LDA predicts that MnGa4 [Im-3m, cubic] (biaxially strained by +1% in the (111) plane) has a total magnetic moment per atom of 0.00 Bohr magnetons per atom.
HSE06 predicts that AuNi2 [I4/mmm, tetragonal] (remark: doubtful: the cell isn't fully relaxed) has a total magnetic moment per atom of 0.64 Bohr magnetons per atom.
HSE06 predicts that Zr2Ti2PbGa [I4mm, tetragonal] has a total magnetic moment per atom of 0.41 Bohr magnetons per atom.
HSE06 predicts that ErAuCu4 [F-43m, cubic] has a total magnetic moment per atom of 0.58 Bohr magnetons per atom.